Calculated properties

LiNbO3 (space group C2/m, No. 12) by MACE-MPA-0 (machine-learned potential) => relative energy vs. the R-3c polymorph 12.47 meV per atom
YAH (AlO3Y) by RPBE (remark: doubtful: it includes the strain energy of another functional's geometry) => relative energy vs. the R-3c polymorph 34.05 meV per atom
Sc2O3 (space group P-3m1) by GGA-PBEsol => relative energy vs. the R-3c polymorph 74.25 meV per atom
In2O3 (space group R3m, No. 160) by SevenNet-l3i5+D3(BJ) (machine-learned potential) => relative energy vs. the R-3c polymorph 78.83 meV per atom
beta-Ga2O3 (space group C2/m) by r2SCAN meta-GGA (remark: doubtful: it includes the strain energy of another functional's geometry) => relative energy vs. the R-3c polymorph -11.65 meV per atom
cubic perovskite GaLaO3 by GGA-PBEsol (remark: doubtful: it includes the strain energy of another functional's geometry) => relative energy vs. the R-3c polymorph 47.35 meV per atom